We ran LAK on r²SCAN geometries on a Ga atom (bonded to 4 O and 1 H; to 5 O without the defect; 2.02 Å from the defect) at an O vacancy holding one H (charge +1; as H on metal; the missing O was bonded to 3 Ga; nearest metals Ga at 2.0 Å, Ga at 2.0 Å, Ga at 2.2 Å, Ga at 3.1 Å and Ga at 3.3 Å) in amorphous Ga2O3 (remark: such values missed their lab check; a learned potential made the glass) and found that its nuclear quadrupole coupling constant C_Q of ⁷¹Ga is 13.9 MHz.
When a Ga atom (bonded to 5 O; to 6 O without the defect; 2.52 Å from the defect) at an O vacancy holding two H (charge 0; as two H on metals; the missing O was bonded to 1 In and 2 Ga; nearest metals Ga at 2.0 Å, In at 2.1 Å, Ga at 2.5 Å, In at 3.0 Å and Ga at 3.4 Å) in amorphous InGaZnO_x (In/Ga/Zn molar ratio 2/3/1) is calculated with HSE06 on r²SCAN geometries (remark: such values missed their lab check; a learned potential made the glass), the nuclear quadrupole coupling constant C_Q of ⁷¹Ga is 20.1 MHz.
We ran HSE06 on r²SCAN geometries on a Ga atom (bonded to 4 O; to 5 O without the defect; 2.02 Å from the defect) at an O vacancy (charge 0; the missing O was bonded to 1 In and 2 Ga; nearest metals Ga at 1.3 Å, In at 1.9 Å, Ga at 2.0 Å, Zn at 3.3 Å and Ga at 3.4 Å) in amorphous InGaZnO_x (In/Ga/Zn molar ratio 1/4/1) (remark: such values missed their lab check; a learned potential made the glass) and found that its nuclear quadrupole coupling constant C_Q of ⁷¹Ga is -23.4 MHz.
When a Ga atom (bonded to 5 O; 2.95 Å from the defect) at an O vacancy with two H 3.9 and 4.1 Å away (charge 0; as two H on metals; the missing O was bonded to 3 Ga; the metals nearest to the vacant site are Ga at 2.1 Å, Ga at 2.1 Å, Ga at 2.8 Å, Ga at 2.9 Å and Ga at 2.9 Å) in indium gallium oxide (amorphous, 1 In per 5 Ga) is calculated with HSE06 on r²SCAN geometries (remark: such values missed their lab check; a learned potential made the glass; includes a lasting rearrangement of the glass), the nuclear quadrupole coupling constant C_Q of ⁷¹Ga is 11.0 MHz.
We ran LAK on r²SCAN geometries on a Ga atom (neighbours O at 1.86, 1.87 and 1.89 Å; H at 1.53 Å; nearest metal Zn at 2.86 Å; 1.53 Å from the defect) at an O vacancy holding one H (charge -1; as H on metal; the missing O was bonded to 2 Ga and 1 Zn; nearest metals Ga at 1.6 Å, Zn at 1.7 Å, Ga at 1.9 Å, Ga at 2.9 Å and Zn at 3.4 Å) in amorphous InGaZnO_x (In/Ga/Zn molar ratio 1/3/2) (remark: such values missed their lab check; a learned potential made the glass; it may ionize in a larger cell; metals trap two of the electrons, and in HSE06 such forms are almost never as stable as charge +1) and found that its nuclear quadrupole coupling constant C_Q of ⁷¹Ga is -31.9 MHz and its EFG asymmetry parameter η is 0.51.
We ran LAK on r²SCAN geometries on a Ga atom (neighbours O at 1.84, 1.86 and 1.88 Å; H at 1.59 Å; nearest metal Ga at 2.97 Å; 1.59 Å from the defect) at an O vacancy holding one H (charge +1; as H on metal; the missing O was bonded to 3 Ga; nearest metals Ga at 1.9 Å, Ga at 1.9 Å, Ga at 2.6 Å, In at 3.2 Å and Ga at 3.3 Å) in indium gallium oxide (amorphous, 1 In per 2 Ga) (remark: such values missed their lab check; a learned potential made the glass) and found that its nuclear quadrupole coupling constant C_Q of ⁷¹Ga is -17.5 MHz and its EFG asymmetry parameter η is 0.78.
When a Ga atom (bonded to 5 O; to 4 O without the defect; 2.90 Å from the defect) at interstitial H (charge -1; as a hydroxyl; nearest metals Zn at 2.2 Å, Ga at 2.6 Å, Ga at 2.7 Å, Ga at 2.8 Å and Ga at 2.9 Å) in gallium zinc oxide (amorphous, 5 Ga per 1 Zn) is calculated with LAK on r²SCAN geometries (remark: such values missed their lab check; a learned potential made the glass; metals trap two of the electrons; includes a lasting rearrangement of the glass; the sign means little, as η is near 1), the nuclear quadrupole coupling constant C_Q of ⁷¹Ga is 13.0 MHz.
When a Ga atom (bonded to 4 O; 3.78 Å from the defect) at an O vacancy holding one H (charge -1; as H on metal; the missing O was bonded to 1 In, 1 Ga and 1 Zn; nearest metals Ga at 1.7 Å, Zn at 1.7 Å, In at 2.4 Å, Ga at 2.6 Å and In at 2.9 Å) in am-InGaZnO4 is calculated with LAK on r²SCAN geometries (remark: such values missed their lab check; a learned potential made the glass; it may ionize in a larger cell; metals trap two of the electrons, and in HSE06 such forms are almost never as stable as charge +1), the nuclear quadrupole coupling constant C_Q of ⁷¹Ga is 30.9 MHz.
We ran r²SCAN on a Ga atom (bonded to 4 O; 2.90 Å from the defect) at interstitial H (charge +1; as a hydroxyl; nearest metals Ga at 2.4 Å, Ga at 2.4 Å, Ga at 2.6 Å, Ga at 2.9 Å and Ga at 2.9 Å) in gallium zinc oxide (amorphous, 2 Ga per 1 Zn) (remark: such values missed their lab check; a learned potential made the glass; includes a lasting rearrangement of the glass) and found that its nuclear quadrupole coupling constant C_Q of ⁷¹Ga is 20.0 MHz and its EFG asymmetry parameter η is 0.83.
We ran r²SCAN on a Ga atom (bonded to 4 O; 3.46 Å from the defect) at an O vacancy holding one H (charge -1; as H on metal; the missing O was bonded to 2 Ga and 1 Zn; nearest metals Ga at 1.5 Å, Ga at 1.7 Å, Zn at 2.1 Å, Zn at 3.2 Å and Zn at 3.4 Å) in amorphous In-Ga-Zn oxide (In:Ga:Zn = 1:1:2) (remark: such values missed their lab check; a learned potential made the glass; metals trap two of the electrons, and in HSE06 such forms are almost never as stable as charge +1) and found that its nuclear quadrupole coupling constant C_Q of ⁷¹Ga is 11.3 MHz and its EFG asymmetry parameter η is 0.53.
We ran LAK on r²SCAN geometries on a Ga atom (neighbours O at 1.83, 1.88 and 1.90 Å; H at 1.56 Å; nearest metal Zn at 3.03 Å; 1.56 Å from the defect) at interstitial H (charge -1; as H on metal; nearest metals Ga at 1.6 Å, Zn at 2.1 Å, Ga at 2.9 Å, Zn at 3.0 Å and Zn at 3.3 Å) in gallium zinc oxide (amorphous, 1 Ga per 1 Zn) (remark: such values missed their lab check; a learned potential made the glass; usually not the lowest form at this charge) and found that its nuclear quadrupole coupling constant C_Q of ⁷¹Ga is -20.7 MHz and its EFG asymmetry parameter η is 0.38.
When a Ga atom (bonded to 6 O; 3.94 Å from the defect) at an O vacancy (charge 0; the missing O was bonded to 2 In and 2 Ga; nearest metals In at 1.7 Å, Ga at 1.7 Å, In at 2.1 Å, Ga at 2.9 Å and Ga at 3.6 Å) in indium gallium oxide (amorphous, 2 In per 1 Ga) is calculated with HSE06 on r²SCAN geometries (remark: such values missed their lab check; a learned potential made the glass; includes a lasting rearrangement of the glass), the nuclear quadrupole coupling constant C_Q of ⁷¹Ga is 22.0 MHz.